Calculated properties

β-copper monochloride (-1.6% [1-100] uniaxial strain) was studied in GFN1-xTB (tight binding), where its lowest optical phonon at the zone centre (negative if imaginary) equals 50.50 cm⁻¹.
In5PAs4 in Cm was studied in SevenNet-l3i5 (machine-learned potential), where its lowest optical phonon at the zone centre (negative if imaginary) equals 50.47 cm⁻¹.